An O atom (bonded to 2 In and 1 Ga; 3.00 Å from the defect) at an O vacancy holding one H (charge +1; as H on metal; the missing O was bonded to 1 In and 2 Ga; nearest metals Ga at 1.5 Å, Ga at 2.0 Å, In at 2.5 Å, In at 3.2 Å and Ga at 3.6 Å) in amorphous InGaZnO₄ quenched at 3 K/ps was studied in DFT (r2SCAN) (remark: not checked against measurements; a learned potential made the glass; includes a lasting rearrangement of the glass; without the cell's charged background, about 0.2 eV higher per unit of positive charge; with the core hole its sign may differ), where its initial-state ΔBE(O 1s) vs. the O mean in the defect-free film equals 0.02 eV and its initial-state oxygen 1s core-electron binding energy minus that of the same atom without the defect equals 0.20 eV.